Simulation summary

| crystal | symmetry | measured | method | G-modulus [GPa] | modulus of elasticity in tension [GPa] |
|---|---|---|---|---|---|
| Ni1 Pd1 Si2 | P21/m | - | DFT-r2SCAN | 74 | 193 |
| Al2 Te3 | Cc | - | DFT-r2SCAN | 18 | 45 |
| gamma-Sn3N4 | - | shear modulus = 64 GPa (γ, spinel, nanoindentation) | r2SCAN+rVV10 | 108 | 272 |
| Ga1 N2 Zr4 | Cmcm | - | r2SCAN+rVV10 | 102 | 258 |
| schafarzikite-type MnSb2O4 | - | - | DFT-r2SCAN | 17 | 46 |
| Al2 Ba1 Ge2 | Pnma | - | r2SCAN+rVV10 | 39.7 | 97.5 |
| Nb1 Ru1 Ta2 | Fm-3m | - | DFT-r2SCAN | 94 | 249 |
| Ag1 Cs2 S4 Ta1 | Fddd | - | DFT-r2SCAN | 8 | 19 |
| Bi5 In5 Sn2 | C2/m | - | r2SCAN+rVV10 | 6 | 18 |
| I6 O18 Rb1 Tl3 | P-1 | - | DFT-r2SCAN | 16 | 40 |
| SrAgHf7O16 | P1 | - | DFT-r2SCAN | 84 | 214 |
| CoCu3 | R-3m | - | DFT-r2SCAN | 66 | 175 |
| Ir3 Te8 | R-3 | - | DFT-PBEsol | 56 | 137 |
| Ca3 Ni4 O32 S8 Sr1 | C2 | - | r2SCAN+U | 39 | 98 |
| Zr2TaGe2 | P4/mbm | - | DFT-PBEsol | 102 | 252 |
| ScZr3Sb2 | P4/nmm | - | DFT-r2SCAN | 37 | 99 |
| F6 Gd1 Hg1 Na1 | P3 | - | DFT-r2SCAN | 35 | 93 |
| LuAl3C3 | P63/mmc | - | r2SCAN+rVV10 | 154 | 357 |
| Sb3 Si1 Zr5 | P63/mcm | - | r2SCAN+rVV10 | 77 | 192 |
| RbCuO2 | Cmcm | - | r2SCAN+U | 16 | 42 |
| Tl2Ba3O6 | I4/mmm | - | DFT-r2SCAN | 28 | 75 |
| Ir1 O4 Sc1 | P2/c | - | DFT-r2SCAN | 74 | 198 |
| Al2 Cu2 S1 Se3 | C2 | - | DFT-r2SCAN | 33 | 87 |
| Rh48 W15 Y1 | Fmm2 | - | DFT-PBEsol | 154 | 395 |
| Bi2Ta3S6 | P63/mcm | - | r2SCAN+rVV10 | 28 | 75 |
| Al1 Ge2 Sr3 | Pnma | - | DFT-r2SCAN | 24 | 58 |
| Pd6 Pr3 Sb5 | Pmmn | - | DFT-r2SCAN | 33 | 89 |
| Cr4 Ta11 | P42/mnm | - | DFT-r2SCAN | 87 | 224 |
| As1 Pd1 S1 | P213 | - | DFT-r2SCAN | 42 | 111 |
| Fe2 Ga3 Mn4 | C2/m | - | DFT-r2SCAN | 57 | 146 |
| BaCaTi2O6 | Fm-3m | - | DFT-r2SCAN | 119 | 294 |
| Fe3 Ni1 Si1 | C2/m | - | DFT-r2SCAN | 78 | 207 |